Calculated properties

Within rev-vdW-DF2, CH$_{3}$C(O)$_{2}$CHC(CH$_{3}$)O* dissociation to acac* and O* on Ru(10$\bar{1}$5) (acac: acetylacetonate) (remark: not checked against measurements) is found to have a reaction energy (each species adsorbed separately) of -0.90 eV. gaseous CHFI2 (name: fluorodiiodomethane) was studied in CCSD(T)//ωB97X-D3(BJ), where its vertical ionization energy equals 9.47 eV.